trigonal Ta2CdC (0001) surface (P-3m1) by r2SCAN => surface energy γ 0.7 J/m²